Computed values

crystal & space group & system & functional & lattice contribution to the thermal conductivity [W/(m K)] & monoisotopic lattice thermal conductivity [W/(m K)] & lattice thermal conductivity at a grain size of 100 nm [W/(m K)] & lattice thermal diffusivity [mm²/s] & heat capacity at constant volume (Cv) [MJ/(m³ K)] & heat-capacity-weighted relative anharmonic linewidth (% of phonon frequency) \\
\hline
orthorhombic lanthanum gallium oxide La3GaO6 & Cmc21 & temp. 600 K & r²SCAN & 1.8 & 1.8 & 1.5 & 0.74 & 2.49 & 5.7 \\